According to r2SCAN-D4//rev-vdW-DF2, the sublimation 1/2 Zr2(C8H13O3)2(OiPr)6(s) → ZrC17H34O6(g) (C8H13O3 has SMILES CC([O-])=CC(=O)OC(C)(C)C) (molecular crystal, space group P-1, 2 formula units per primitive cell) (remark: the same calculation in rev-vdW-DF2 missed its lab check on differences between like compounds) has a magnitude of the static lattice energy (vibrations neglected) of 166.8 kJ mol⁻¹ and a molar sublimation enthalpy Δ_subH_m(298 K) of 162.7 kJ mol⁻¹. At the r2SCAN+rVV10//rev-vdW-DF2 level, the sublimation Al2(OtBu)2(Me)2Cl2(s) → Al2(OtBu)2(Me)2Cl2(g) (molecular crystal, space group P21/c, 2 formula units per primitive cell, hypothetical packing copied from the Ga analogue) (remark: the same calculation in rev-vdW-DF2 missed its lab check on differences between like compounds) shows a magnitude of the static lattice energy (vibrations neglected) of 101.1 kJ mol⁻¹ and a heat of sublimation at 298 K (approximated as static energy − 2RT) of 96.1 kJ mol⁻¹.